Within PBEsol on HSE06 geometries, a Ga–Si defect pair (Ga_Ge–Si_Ge) in rutile germanium(IV) oxide (charge +1, spin 1, about Cs symmetry, nucleus: Si with 6 O at 1.73 to 1.85 Å, part of the defect, 4.62 Å from the atom with the most spin) (remark: not a gapped ground state in this method) is found to have a net unpaired spin inside the atomic Voronoi polyhedron of -0.008 electrons.

Within PBEsol on HSE06 geometries, an Au interstitial (Auᵢ) in α-aluminum(III) oxide (R-3c, rhombohedral) (charge 0, spin 1/2, about C1 symmetry, nucleus: Al with 5 O at 1.77 to 1.99 Å, 2.41 Å from the atom with the most spin) (remark: this charge is never the stable one) is found to have a net unpaired spin inside the atomic Voronoi polyhedron of 0.032 electrons.

Au replacing In (Au_In) in ZB indium monophosphide (charge +1, spin 3/2, about Td symmetry, nucleus: In with 4 P at 2.55 to 2.59 Å, 4.14 Å from the atom with the most spin, mean of 12 alike) was studied in DD-PBE0 on HSE06 geometries (remark: the ground state is unsure), where its net unpaired spin inside the atomic Voronoi polyhedron equals 0.014 electrons.

Bi replacing Si (Bi_Si) in sinoite (disilicon dinitride oxide) (charge -2, spin 1/2, about C1 symmetry, nucleus: Bi with 1 O at 2.08 Å and 1 N at 2.24 Å, part of the defect and with the most spin) was studied in PBEsol on HSE06 geometries (remark: this charge is never the stable one), where its net unpaired spin inside the atomic Voronoi polyhedron equals 0.506 electrons.

Within HSE06, Ba on Hf's site next to W on Hf's site in monoclinic HfO2 (P21/c) (charge +1, spin 1/2, about C1 symmetry, nucleus: Hf with 7 O at 2.00 to 2.79 Å, 2.79 Å from the atom with the most spin) (remark: a lower, rearranged state exists) is found to have a net unpaired spin inside the atomic Voronoi polyhedron of -0.010 electrons, a local p-channel spin population (PAW-sphere projection) of -0.001 electrons and a d contribution to the site's PAW-sphere spin magnetisation of -0.008 electrons.

Within HSE06, a N–O defect pair (N_Ge–Oᵢ) in germanium-I (at the measured lattice, charge 0, spin 1/2, about C1 symmetry, nucleus: Ge with 4 Ge at 2.45 Å, 4.01 Å from the atom with the most spin) is found to have a net unpaired spin inside the atomic Voronoi polyhedron of 0.036 electrons, a PAW-sphere s spin population of the atom of 0.005 electrons, a local p-channel spin population (PAW-sphere projection) of 0.016 electrons and a d contribution to the site's PAW-sphere spin magnetisation of 0.001 electrons.

Within DD-PBE0 on HSE06 geometries, Ag on Si's site in 4H-SiC (P63mc) (4H polytype, charge -2, spin 1/2, on the hexagonal site of Si, about C1 symmetry, nucleus: Si with 4 C at 1.81 to 1.90 Å, 1.81 Å from the atom with the most spin, mean of 2 alike) is found to have a net unpaired spin inside the atomic Voronoi polyhedron of 0.003 electrons.

Within DD-PBE0 on HSE06 geometries, a Hf–Ti defect pair (Hf_Al–Ti_Al) in wurtzite aluminium nitride (charge -1, spin 3/2, about C1 symmetry, nucleus: Hf with 4 N at 2.02 to 2.15 Å, part of the defect, 2.75 Å from the atom with the most spin) (remark: the ground state is unsure) is found to have a net unpaired spin inside the atomic Voronoi polyhedron of 0.456 electrons.

Within DD-PBE0 on HSE06 geometries, B on Si's site next to S on O's site in alpha-quartz SiO2 (P3221) (charge +2, spin 1/2, about C1 symmetry, nucleus: Si with 3 O at 1.58 to 1.60 Å and 1 S at 2.36 Å, 2.36 Å from the atom with the most spin) is found to have a net unpaired spin inside the atomic Voronoi polyhedron of -0.002 electrons.

Within DD-PBE0 on HSE06 geometries, S on Si's site next to S on Si's site in diamond cubic Si (Fd-3m) (charge +1, spin 1/2, about D3d symmetry, nucleus: Si with 4 Si at 2.35 to 2.37 Å, 5.91 Å from the atom with the most spin, mean of 12 alike) (remark: probably depends on the cell's size; sensitive to the k-mesh) is found to have a net unpaired spin inside the atomic Voronoi polyhedron of 0.006 electrons.

Hg replacing Si (Hg_Si) in β-trisilicon tetranitride (P6₃/m, hexagonal) (charge -1, spin 1/2, about Cs symmetry, nucleus: Si with 4 N at 1.66 to 1.75 Å, 4.17 Å from the atom with the most spin, mean of 2 alike) was studied in PBEsol on HSE06 geometries, where its net unpaired spin inside the atomic Voronoi polyhedron equals 0.005 electrons.

Ti replacing Hf (Ti_Hf) in hafnon (hafnium(IV) silicate) (charge -2, spin 1, about Cs symmetry, nucleus: Si with 4 O at 1.60 to 1.63 Å, 3.53 Å from the atom with the most spin) was studied in DD-PBE0 on HSE06 geometries, where its net unpaired spin inside the atomic Voronoi polyhedron equals 0.004 electrons.

W replacing Hf (W_Hf) in hafnium zirconate (Pc, monoclinic) (polar orthorhombic phase, Hf and Zr in alternate (001) planes, charge +1, spin 1/2, about C1 symmetry, nucleus: Zr with 7 O at 2.03 to 2.28 Å, 3.49 Å from the atom with the most spin) was studied in PBEsol on HSE06 geometries, where its net unpaired spin inside the atomic Voronoi polyhedron equals 0.005 electrons.

Within r2SCAN on HSE06 geometries, O on C's site next to O on C's site in C (Fd-3m) (charge -1, spin 1/2, about Cs symmetry, nucleus: C with 3 C at 1.48 to 1.49 Å, with the most spin) is found to have a net unpaired spin inside the atomic Voronoi polyhedron of 0.611 electrons.

Hf on Y's site next to interstitial H in cubic Y2O3 (Ia-3) (charge -1, spin 1/2, on the Y site with 6 O at a mean 2.28 Å, about C1 symmetry, nucleus: Y with 6 O at 2.25 to 2.38 Å, 3.8 Å from the atom with the most spin) was studied in DD-PBE0 on HSE06 geometries, where its net unpaired spin inside the atomic Voronoi polyhedron equals 0.161 electrons.

A P–O defect pair (P_Ge–Oᵢ) in zinc blende SiGe (F-43m, cubic) (an ordered alloy, charge 0, spin 1/2, about Cs symmetry, nucleus: P with 1 O at 1.59 Å and 3 Si at 2.31 to 2.32 Å, part of the defect and with the most spin) was studied in HSE06 (remark: this charge is never the stable one; probably depends on the cell's size; sensitive to the k-mesh), where its net unpaired spin inside the atomic Voronoi polyhedron equals 0.116 electrons, its PAW-sphere s spin population of the atom equals 0.016 electrons, its local p-channel spin population (PAW-sphere projection) equals 0.028 electrons and its d contribution to the site's PAW-sphere spin magnetisation equals 0.012 electrons.

Within PBEsol on HSE06 geometries, a La–N defect pair (La_Zr–N_O) in zirconium(IV) silicate (I4₁/amd, tetragonal) (charge +1, spin 1/2, about C1 symmetry, nucleus: Si with 3 O at 1.59 to 1.60 Å and 1 N at 1.81 Å, 1.81 Å from the atom with the most spin) (remark: a lower, rearranged state exists) is found to have a net unpaired spin inside the atomic Voronoi polyhedron of 0.007 electrons.

Within HSE06, a Hf–Ti defect pair (Hf_Zr–Ti_Zr) in baddeleyite (zirconium(IV) oxide) (charge -2, spin 1, about C1 symmetry, nucleus: Hf with 7 O at 2.08 to 2.27 Å, part of the defect, 3.4 Å from the atom with the most spin) is found to have a net unpaired spin inside the atomic Voronoi polyhedron of 0.008 electrons and a d contribution to the site's PAW-sphere spin magnetisation of 0.008 electrons.

Ge replacing La (Ge_La) in hexagonal lanthanum sesquioxide (charge 0, spin 1/2, about C3v symmetry, nucleus: La with 7 O at 2.39 to 2.74 Å, 5.78 Å from the atom with the most spin, mean of 3 alike) was studied in DD-PBE0 on HSE06 geometries (remark: this charge is never the stable one), where its net unpaired spin inside the atomic Voronoi polyhedron equals 0.001 electrons.

In on Sn's site next to Nb on Sn's site in rutile SnO2 (P42/mnm) (charge +1, spin 1/2, about Cs symmetry, nucleus: Sn with 6 O at 2.06 to 2.08 Å, 3.7 Å from the atom with the most spin) was studied in HSE06, where its net unpaired spin inside the atomic Voronoi polyhedron equals 0.000 electrons.

N on P's site next to a vacancy of Ga in zinc-blende GaP (F-43m) (charge -1, spin 1, about C3v symmetry, nucleus: P with 3 Ga at 2.34 to 2.36 Å, with the most spin, mean of 3 alike) was studied in r2SCAN on HSE06 geometries, where its net unpaired spin inside the atomic Voronoi polyhedron equals 0.442 electrons.

An O–O defect pair (O_N–O_N) in h-boron nitride (at the measured lattice, charge -1, spin 1/2, about C1 symmetry, nucleus: N with 3 B at 1.40 to 1.45 Å, 2.39 Å from the atom with the most spin) was studied in r2SCAN on HSE06 geometries, where its net unpaired spin inside the atomic Voronoi polyhedron equals 0.024 electrons.